Q: What does HISS + one-dimensional multiphonon theory with HSE06 coupling give for a substitutional selenium dopant paired with a substitutional indium dopant in diamond cubic Si (Fd-3m) (M$_{tot}$ = 0 μ_B at q = +1, M$_{tot}$ = 1 μ_B at q = 0) (remark: from an extrapolated curve; other routes probably dominate; such values missed their lab check badly, and real capture can be far faster)?
A: The direct multiphonon-emission cross section for conduction-band electron capture at 300 K, q = +1 is 3.7e-15 cm².

Task: estimate the HSE06 + one-dimensional multiphonon theory result for a silicon-site vacancy paired with a gallium-on-silicon substitution in 4H-SiC (at the h site of Si and the k site of Si, spin moment 3 μB in charge state -2 and 2 μB in charge state -3) (remark: the spin is unsure; the pair isn't bound at some charges; the carrier changes its orbital on the way; from an extrapolated curve; such values missed their lab check badly, and real capture can be far faster).
Answer: direct multiphonon-emission cross section for conduction-band electron capture at 300 K, q = -2 5.6e-21 cm², direct multiphonon-emission cross section for conduction-band electron capture at 150 K, q = -2 4.9e-22 cm², direct multiphonon-emission cross section for conduction-band electron capture at 450 K, q = -2 1.7e-20 cm², electron trapping coefficient at 300 K via direct multiphonon emission, trap charge state -2 prior to capture 1.1e-13 cm³/s and activation energy of the electron capture cross-section near 300 K, charge state -2 0.08 eV

Q: What does DD-r²SCAN + one-dimensional multiphonon theory with HSE06 coupling give for an oxygen-site vacancy paired with a tin-on-gallium substitution in β-Ga$_{2}$O$_{3}$ (C2/m) (Ga site with 4 O neighbours at a mean 1.84 Å and O site with 3 Ga neighbours at a mean 1.91 Å, magnetic moment 1 μ_B at q = +2 and 0 μ_B at q = +1, metastable configuration at q = +2) (remark: one charge is never the lowest (negative U); the pair isn't bound at some charges; the host also self-traps holes; the repulsion is overstated; such values missed their lab check badly, and real capture can be far faster)?
A: The direct MPE hole capture cross section at 300 K (initial charge +1) is 1.8e-22 cm².

Task: estimate the HSE06 + one-dimensional multiphonon theory result for an oxygen divacancy in monoclinic HfO$_{2}$ (P2$_{1}$/c) (O sites with 4 Hf ligands, mean bond length 2.20 Å, and 4 Hf ligands, mean bond length 2.20 Å, net spin moment 0 μB when the charge is -2 and 1 μB when it is -3) (remark: the spin is unsure; such values missed their lab check badly, and real capture can be far faster).
Answer: direct multiphonon-emission cross section for conduction-band electron capture at 300 K, q = -2 3.1e-19 cm², direct multiphonon-emission cross section for conduction-band electron capture at 150 K, q = -2 8.5e-21 cm², direct multiphonon-emission cross section for conduction-band electron capture at 450 K, q = -2 2e-18 cm², electron trapping coefficient at 300 K via direct multiphonon emission, trap charge state -2 prior to capture 2.9e-12 cm³/s and activation energy of the electron capture cross-section near 300 K, charge state -2 0.13 eV